Calculated properties

## Mn₂ZrGe₂, (100)-oriented slab, about 8 Å thick, orientation given in the ordered crystal's axes, with nickel in place of the outermost manganese
AM05 results
calculated band gap: 0.0 eV

## Fe₅Ni₆Ge, (001)-oriented slab, slab thickness of about 10 Å, surface indexed in the ordered cell
HSE06 hybrid DFT results
density of states within about 0.2 eV of the Fermi level: 0.324 states/eV per atom
spin polarisation near the Fermi level: -25.67 %
largest spin moment on one atom: 3.400 μB

## La₃AgAl₃Ge₂ in No. 157, neutral antisite Ag on the Al sublattice, vs. pure elements, 27 atoms/cell
HSE06 hybrid DFT results
remark: doubtful: it includes the strain energy of another functional's geometry
formation energy: 0.2 eV

## Cs2VCl4Br2 in I4/mmm, (101) surface, 11.9 Å film
HSE06 hybrid DFT results
largest spin moment on one atom: 1.009 μB

## YGaF₆ in No. 225, neutral vacancy on the Y sublattice, cell size N_atoms = 32
vdW-DF2 results
calculated widest gap near the Fermi level: 6.278 eV
calculated gap between filled and empty levels: 0.000 eV

## tetragonal Pt₃Al in No. 127, Pt-site Rh (site 3 of 3), 1 of 24 replaced
MS-B86bl results
density of states within about 0.4 eV of the Fermi level: 0.549 states/eV per atom

## (112̄0)-oriented Ni₂CuAl₄ surface in No. 166, 10.1 Å thin film
DFT-LDA results
remark: doubtful: it includes the strain energy of another functional's geometry
surface energy: 1.7 J/m2

## InGaAsSb in No. 17, Sb-site Te, 1 of 8 replaced
r²SCAN+SOC results
remark: doubtful: it includes the strain energy of another functional's geometry
substitution energy: 0.1 eV

## PbCdSn₃Te₅ in No. 8
DFT (PBEsol) results
formation energy: -0.3 eV/atom

## (101̄0)-oriented SrPtZn surface in No. 189, 18.8 Å thin film
HSE06 hybrid DFT results
work function: 2.3 eV

## La₆GeBi₂Te₃ in No. 12, neutral antisite Ge on the Te sublattice (site 2 of 2), vs. pure elements, 36 atoms/cell
optPBE-vdW results
remark: doubtful: it includes the strain energy of another functional's geometry
formation energy: 1.5 eV

## Co₂HfSi₂ in No. 139
r2SCAN meta-GGA results
lattice constant a: 3.699 Å
lattice constant c: 9.548 Å